DFT results

formula, symmetry, system, functional, computed smallest valence-to-conduction band gap at the same k-point [eV]
La2ZrN2Se2, "I4/mmm, no. 139", -, HSE12, 1.890
TiSiC2, Pmc21, -, r²SCAN50, 4.008
In2Ga4Te3S3, "Cm, no. 8", -, rev-vdW-DF2, 0.925
In3Al3As4P2, Cm, at 1 GPa, mBEEF, 1.494
SnNBr, "R-3m, no. 166", -, HSE06+D3(BJ), 1.784
Pb2CdSnS4, "R3m, no. 160", same cell size and shape as Pb2CdSnSe4, DFT-HSE06, 1.558
Ag2In4BiSbS4, "C222, no. 21", -, PBE0, 0.564
YAgSe2, "R-3m, no. 166", same cell size and shape as ScAgSe2, LAK, 2.519